With N12, we obtain for Re substituting for Ge in LiNbO3-type ZnGeO3 (R3c) (1 in 8) a total magnetic moment per cell of 3 Bohr magnetons.